Calculated properties

AcSbTe2 [Amm2] by rev-vdW-DF2 => magnetic moment 0.00 μ_B/atom
InSnO3 [P-31m] by DFT (r2SCAN) => magnetic moment 0.00 μ_B/atom
NdGd(BO3)2 [P21/m] by DFT (r2SCAN) (remark: 4f moments left out; the magnetic order is undecided) => magnetic moment 0.00 μ_B/atom
orthorhombic YFe$_2$SiC [No. 63] by DFT (PBEsol) => magnetic moment 0.00 μ_B/atom
monoclinic LiCaMgSiN$_3$ [No. 12] by DFT (r2SCAN) => magnetic moment 0.00 μ_B/atom
Au2HgTl2Bi [Fmm2] by DFT (PBE) => magnetic moment 0.00 μ_B/atom
cubic LuPtSn [No. 216] by DFT (r2SCAN) => magnetic moment 0.00 μ_B/atom
trigonal SiAsH [No. 156] by DFT (PBEsol) => magnetic moment 0.00 μ_B/atom
beta-PbF$_2$ by DFT (r2SCAN) => magnetic moment 0.00 μ_B/atom
monoclinic Si$_2$ON$_2$ [No. 15] by DFT (r2SCAN) => magnetic moment 0.00 μ_B/atom
trigonal PbLu$_2$I$_2$ [No. 164] by optB86b-vdW => magnetic moment 0.00 μ_B/atom
Ra2BiTaO6 [R-3] by DFT (r2SCAN) => magnetic moment 0.00 μ_B/atom
hexagonal Sc$_2$(CN$_2$)$_3$ [No. 193] by DFT (r2SCAN) => magnetic moment 0.00 μ_B/atom
cubic InWO$_3$ [No. 221] by DFT (PBEsol) => magnetic moment 0.00 μ_B/atom
Li2Ca3N6 [P63/mcm] by r2SCAN+rVV10 (remark: the magnetic order is undecided) => magnetic moment 0.03 μ_B/atom
tetragonal ordered Cd$_{0.75}$Zn$_{0.25}$Te [No. 121] by r2SCAN+rVV10 => magnetic moment 0.00 μ_B/atom
orthorhombic Pd$_6$Be [No. 23] by DFT (r2SCAN) => magnetic moment 0.00 μ_B/atom
Cs2PbGeBr6 [P4mm] by r2SCAN+rVV10 => magnetic moment 0.00 μ_B/atom
rhombohedral NaCd$_3$SbO$_6$ [No. 167] by DFT (r2SCAN) => magnetic moment 0.00 μ_B/atom
orthorhombic Pb(SCN)Cl [No. 62] by r2SCAN+rVV10 => magnetic moment 0.00 μ_B/atom
Ba3Mg4Cu11 [P-3m1] by DFT (r2SCAN) => magnetic moment 0.04 μ_B/atom
tetragonal RbLu$_2$F$_7$ [No. 119] by DFT (r2SCAN) => magnetic moment 0.00 μ_B/atom
LaCuZnAsP [P3m1] by DFT (r2SCAN) => magnetic moment 0.00 μ_B/atom
Hf2InB2 [P-6m2] by DFT (r2SCAN) => magnetic moment 0.00 μ_B/atom
orthorhombic SrTiO$_3$ [No. 46] by DFT (r2SCAN) => magnetic moment 0.00 μ_B/atom
CaCuBeSi2 [I-4m2] by r2SCAN+rVV10 => magnetic moment 0.00 μ_B/atom
triclinic Hg$_3$TaOF$_5$ [No. 1] by r2SCAN+rVV10 => magnetic moment 0.00 μ_B/atom
tetragonal BaPdPb$_3$ [No. 107] by DFT (r2SCAN) => magnetic moment 0.00 μ_B/atom
orthorhombic PbGe$_2$S$_3$ [No. 36] by vdW-DF3-opt2 => magnetic moment 0.00 μ_B/atom
RbBF4 [F-43m] by DFT (r2SCAN) => magnetic moment 0.00 μ_B/atom
rhombohedral CdAlSbTe [No. 160] by DFT (r2SCAN) => magnetic moment 0.00 μ_B/atom
hexagonal BaZrGe$_3$O$_9$ [No. 188] by DFT (r2SCAN) => magnetic moment 0.00 μ_B/atom